Computed values

When tetragonal ReGaGe(0 0 1) surface (space group P4/nmm) is calculated with RPBE, the ΔE_H (RPBE) is -0.008 eV. We ran RPBE on L10 MnGa(1 0 1) surface and found that its ΔE_H (RPBE) is -0.14 eV, its RPBE-calculated adsorption energy E_ads for OH is -0.11 eV and its E_ads(H) − E_ads(OH) (RPBE) is -0.04 eV. We ran RPBE on orthorhombic InTe₂(1 3 0) surface (space group Cmcm) (remark: relaxed again to a volume 9% larger than its try's) and found that its ΔE_H (RPBE) is 0.43 eV, its RPBE-calculated adsorption energy E_ads for OH is 0.69 eV and its E_ads(H) − E_ads(OH) (RPBE) is -0.26 eV. When orthorhombic V₂Rh₅Ge(2 0 1) surface (space group Pbam) is calculated with RPBE, the ΔE_H (RPBE) is -0.61 eV, the ΔE_N (RPBE) is -0.60 eV and the DFT-RPBE ΔΔE_ads(H − N) is -0.009 eV. When the (110) surface of Ni2TaGa (space group Fm-3m) is calculated with RPBE, the ΔE_H (RPBE) is -0.66 eV. When the (101) surface of SrGaAs (space group Pnma) is calculated with RPBE, the ΔE_H (RPBE) is -0.02 eV. We ran RPBE on cubic MnPt₆Cu(1 1 1) surface (space group Fm3̄m) and found that its ΔE_H (RPBE) is -0.31 eV, its ΔE_O (RPBE) is 0.89 eV and its DFT-RPBE ΔΔE_ads(H − O) is -1.19 eV. We ran RPBE on the (10-10) surface of Dy3Hg5Tl (space group P63/mcm) and found that its ΔE_H (RPBE) is -0.41 eV. We ran RPBE on trigonal NiCuSb₂(101̄0) surface (space group P3̄m1) and found that its ΔE_H (RPBE) is 0.157 eV. We ran RPBE on monoclinic ordered AgInSe₀.₅S₁.₅(1 0 1) surface (space group C2) (remark: relaxed again to a volume 9% larger than its try's) and found that its ΔE_H (RPBE) is 0.22 eV. When rhombohedral Pd₃S₈(101̄1) surface (space group R3̄) is calculated with RPBE (remark: relaxed again to a volume 8% larger than its try's), the ΔE_H (RPBE) is -0.13 eV, the ΔE_O (RPBE) is 1.38 eV and the DFT-RPBE ΔΔE_ads(H − O) is -1.51 eV. When tetragonal YCu₄P₂(2 1 1) surface (space group P4₂/mnm) is calculated with RPBE, the ΔE_H (RPBE) is -0.40 eV. When cubic WRu₂Zn(1 1 0) surface (space group Fm3̄m) is calculated with RPBE, the ΔE_H (RPBE) is -0.51 eV, the RPBE-calculated adsorption energy E_ads for CO is -1.841 eV and the E_ads(H) − E_ads(CO) (RPBE) is 1.34 eV. We ran RPBE on B2 RhGa(1 1 0) surface (slab: large) and found that its ΔE_H (RPBE) is -0.17 eV, its ΔE_S (RPBE) is -0.869 eV and its DFT-RPBE ΔΔE_ads(H − S) is 0.70 eV. We ran RPBE on the (100) surface of Y2(SeO4)3 (space group Pbcn) and found that its ΔE_H (RPBE) is -0.02 eV. When tetragonal YGa₆(2 0 1) surface (space group P4/nbm) is calculated with RPBE, the ΔE_H (RPBE) is 0.04 eV, the ΔE_S (RPBE) is -1.37 eV and the DFT-RPBE ΔΔE_ads(H − S) is 1.42 eV. We ran RPBE on the (101) surface of ScNiB2 (space group Pnma) (slab: large) and found that its ΔE_H (RPBE) is -0.97 eV, its ΔE_S (RPBE) is -2.079 eV and its DFT-RPBE ΔΔE_ads(H − S) is 1.10 eV. We ran RPBE on the (201) surface of Dy4AsTe3 (space group Cmmm) and found that its ΔE_H (RPBE) is 0.00 eV. When rhombohedral Cu₆Au (space group R3̄m) is calculated with RPBE, the ΔE_H (RPBE) is -0.09 eV, the RPBE-calculated adsorption energy E_ads for OH is 0.06 eV and the E_ads(H) − E_ads(OH) (RPBE) is -0.14 eV. When monoclinic Nb₃WMo₆ (space group P2₁/m) is calculated with RPBE, the ΔE_H (RPBE) is -0.75 eV, the ΔE_N (RPBE) is -1.79 eV and the DFT-RPBE ΔΔE_ads(H − N) is 1.039 eV. We ran RPBE on orthorhombic ZrWMo (space group Imma) (remark: −0.94 eV and −0.91 eV on other faces) and found that its ΔE_H (RPBE) is -0.65 eV. We ran RPBE on the (10-10) surface of RbMo3Te3 (space group P63/m) (remark: relaxed again to a volume 10% larger than its try's) and found that its ΔE_H (RPBE) is 0.91 eV, its RPBE-calculated adsorption energy E_ads for OH is 0.078 eV and its E_ads(H) − E_ads(OH) (RPBE) is 0.83 eV. When rhombohedral Ir₃Se₈ (space group R3̄) is calculated with RPBE, the ΔE_H (RPBE) is -0.744 eV, the RPBE-calculated adsorption energy E_ads for CO is -1.54 eV and the E_ads(H) − E_ads(CO) (RPBE) is 0.80 eV. When orthorhombic ordered Ta₀.₇₅Nb₀.₂₅C(2 0 1) surface (space group Cmmm) is calculated with RPBE, the ΔE_H (RPBE) is 0.146 eV. When hexagonal FeSn(0001) surface is calculated with RPBE, the ΔE_H (RPBE) is -0.66 eV, the ΔE_N (RPBE) is -0.26 eV and the DFT-RPBE ΔΔE_ads(H − N) is -0.403 eV. When monoclinic Cu₂CdSnSe₃S(0 0 1) surface (space group Cm) is calculated with RPBE (remark: relaxed again to a volume 9% larger than its try's), the ΔE_H (RPBE) is 0.69 eV. When cubic Pd₃S₄(3 3 1) surface (space group Fd3̄m) is calculated with RPBE, the ΔE_H (RPBE) is -0.19 eV. When monoclinic K₂Pd₃P₂(0 1 1) surface (space group P2₁/c) is calculated with RPBE (remark: relaxed again to an a axis 15% longer than its try's), the ΔE_H (RPBE) is -0.27 eV. We ran RPBE on orthorhombic NiIrO₄(0 1 0) surface (space group Cmmm) and found that its ΔE_H (RPBE) is -1.43 eV. When hexagonal Ba₃CoN₃(101̄2) surface (space group P6₃/m) (slab: large) is calculated with RPBE (remark: relaxed again to an a axis 6% longer than its try's), the ΔE_H (RPBE) is -0.59 eV. We ran RPBE on L12 PdCu₃(1 1 1) surface (space group Pm3̄m) and found that its ΔE_H (RPBE) is -0.171 eV. When the (100) surface of Cu2ZnSnTe2Se2 (space group C2) is calculated with RPBE, the ΔE_H (RPBE) is 0.97 eV.